| crystal | space group | method | theoretical smallest direct gap [eV] |
|---|---|---|---|
| Ag2 Bi1 Cl6 In1 | R3 | r2SCAN meta-GGA | 3.067 |